First-principles data

Crystal  Space group  System  Functional  Remark  Mean change in bond length on relaxing from the ideal cut [%]  Largest distance between nuclei across the wire [Å]
tetragonal tungsten silicide (WSi2)  I4/mmm  free-standing [110] nanowire (d = 0.95 nm), wire stoichiometry W8Si16, 24 atoms in the 1D unit cell  r²SCAN  partly reconstructed from the ideal cut  -0.4  8.5
Au  Fm-3m  free-standing 1.56 nm diameter [100] nanowire, 45 atoms per repeat  r²SCAN  -  -0.6  14.4
tetragonal niobium monoarsenide (NbAs)  I41md  free-standing [100] nanowire (d = 1.02 nm), wire stoichiometry Nb8As8, 16 atoms in the 1D unit cell  r²SCAN  partly reconstructed from the ideal cut; magnetic here, unlike the bulk, perhaps spuriously  -0.4  9.8
cubic copper (Cu)  Fm-3m  free-standing [110] nanowire (d = 0.48 nm), 4 atoms in one repeat length  r²SCAN  -  -2.5  3.2
Ni2Si  Pnma  free-standing 0.48 nm diameter [001] nanowire, 12 atoms per repeat, as Ni8Si4  r²SCAN  magnetic here, unlike the bulk, perhaps spuriously  -3.2  3.3
cubic IrAl  Pm-3m  free-standing [110] nanowire (d = 0.8 nm), wire stoichiometry Al8Ir8, 16 atoms in the 1D unit cell  r²SCAN  -  -1.6  6.6
cubic tantalum metal (Ta)  Im-3m  free-standing [111] nanowire (d = 1.24 nm), 19 atoms in one repeat length  r²SCAN  magnetic here, unlike the bulk, perhaps spuriously  -2.2  10.3
Ir  Fm-3m  free-standing 0.44 nm diameter [111] nanowire, 7 atoms per repeat  r²SCAN  magnetic here, unlike the bulk, perhaps spuriously  -4.4  3.0
Ru  P63/mmc  free-standing 0.86 nm diameter [10-10] nanowire, 20 atoms per repeat  r²SCAN  magnetic here, unlike the bulk, perhaps spuriously  -2.2  7.2
NiSi  Pnma  free-standing 1.09 nm diameter [100] nanowire, 40 atoms per repeat, as Ni20Si20  r²SCAN  partly reconstructed from the ideal cut  -0.9  10.1
cubic cobalt monoaluminide (CoAl)  Pm-3m  free-standing [111] nanowire (d = 0.42 nm), wire stoichiometry Al3Co3, 6 atoms in the 1D unit cell  GGA-PBEsol  -  -1.3  2.7
orthorhombic platinum monosilicide (PtSi)  Pnma  free-standing [100] nanowire (d = 0.74 nm), wire stoichiometry Pt8Si8, 16 atoms in the 1D unit cell  r²SCAN  partly reconstructed from the ideal cut  -0.7  5.8
hexagonal cobalt metal (Co)  P63/mmc  free-standing [0001] nanowire (d = 0.85 nm), 22 atoms in one repeat length  GGA-PBEsol  -  -1.6  7.3
cubic aluminium (Al)  Fm-3m  free-standing [110] nanowire (d = 0.76 nm), 8 atoms in one repeat length  r²SCAN  -  -0.2  6.2
NbP  I41md  free-standing 1.21 nm diameter [100] nanowire, 24 atoms per repeat, as Nb12P12  r²SCAN  magnetic here, unlike the bulk, perhaps spuriously  -1.2  11.6
hexagonal vanadium disilicide (VSi2)  P6222  free-standing [2-1-10] nanowire (d = 0.79 nm), wire stoichiometry V6Si12, 18 atoms in the 1D unit cell  r²SCAN  partly reconstructed from the ideal cut; magnetic here, unlike the bulk, perhaps spuriously  -1.1  6.9
cubic molybdenum (Mo)  Im-3m  free-standing [110] nanowire (d = 0.6 nm), 8 atoms in one repeat length  r²SCAN  magnetic here, unlike the bulk, perhaps spuriously  -5.7  4.8
tetragonal titanium trialuminide (Al3Ti)  I4/mmm  free-standing [100] nanowire (d = 0.46 nm), D022 structure, 4 atoms per repeat, as Al3Ti  r²SCAN  magnetic here, unlike the bulk, perhaps spuriously  -4.7  2.7
cubic ruthenium monoaluminide (RuAl)  Pm-3m  free-standing [110] nanowire (d = 0.49 nm), wire stoichiometry Al3Ru3, 6 atoms in the 1D unit cell  r²SCAN  partly reconstructed from the ideal cut; magnetic here, unlike the bulk, perhaps spuriously  -3.9  3.4
hexagonal molybdenum monophosphide (MoP)  P-6m2  free-standing [0001] nanowire (d = 1.56 nm), wire stoichiometry Mo21P21, 42 atoms in the 1D unit cell  r²SCAN  magnetic here, unlike the bulk, perhaps spuriously  -0.8  15.0
TaN  P-6m2  free-standing 0.44 nm diameter [0001] nanowire, 4 atoms per repeat, as Ta2N2  r²SCAN  magnetic here, unlike the bulk, perhaps spuriously  -7.9  3.7
tetragonal copper dialuminide (CuAl2)  I4/mcm  free-standing [001] nanowire (d = 0.65 nm), wire stoichiometry Al7Cu4, 11 atoms in the 1D unit cell  r²SCAN  partly reconstructed from the ideal cut  -2.4  5.8
tetragonal tantalum monoarsenide (TaAs)  I41md  free-standing [100] nanowire (d = 0.44 nm), wire stoichiometry TaAs2, 3 atoms in the 1D unit cell  r²SCAN  the relaxation wasn't fully converged; magnetic here, unlike the bulk, perhaps spuriously  -3.3  2.6
orthorhombic titanium disilicide (TiSi2)  Fddd  free-standing [001] nanowire (d = 0.79 nm), a < b < c setting, 30 atoms per wire unit cell, composition Ti10Si20  r²SCAN  partly reconstructed from the ideal cut  -1.9  7.1
RhSi  Pnma  free-standing 0.58 nm diameter [010] nanowire, 6 atoms per repeat, as Rh3Si3  r²SCAN  -  -2.2  4.1
hexagonal tungsten monocarbide (WC)  P-6m2  free-standing [10-10] nanowire (d = 1.19 nm), wire stoichiometry W27C27, 54 atoms in the 1D unit cell  r²SCAN  magnetic here, unlike the bulk, perhaps spuriously  -2.1  11.3
tetragonal tantalum monophosphide (TaP)  I41md  free-standing [100] nanowire (d = 1.2 nm), wire stoichiometry Ta12P12, 24 atoms in the 1D unit cell  r²SCAN  magnetic here, unlike the bulk, perhaps spuriously; not relaxed again in its lowest spin state  -0.9  11.6
cubic niobium metal (Nb)  Im-3m  free-standing [110] nanowire (d = 0.63 nm), 8 atoms in one repeat length  r²SCAN  -  -5.4  4.8
CoSi  P213  free-standing 1 nm diameter [110] nanowire, 46 atoms per repeat, as Co23Si23  r²SCAN  magnetic here, unlike the bulk, perhaps spuriously  -0.8  9.6
orthorhombic titanium monosilicide (TiSi)  Pnma  free-standing [001] nanowire (d = 0.55 nm), wire stoichiometry Ti4Si4, 8 atoms in the 1D unit cell  r²SCAN  magnetic here, unlike the bulk, perhaps spuriously  0.0  3.9
cubic nickel disilicide (NiSi2)  Fm-3m  free-standing [100] nanowire (d = 1.66 nm), wire stoichiometry Ni30Si60, 90 atoms in the 1D unit cell  r²SCAN  -  -0.7  16.0
cubic PtAl  P213  free-standing [111] nanowire (d = 0.59 nm), wire stoichiometry Al8Pt8, 16 atoms in the 1D unit cell  r²SCAN  partly reconstructed from the ideal cut  6.5  4.9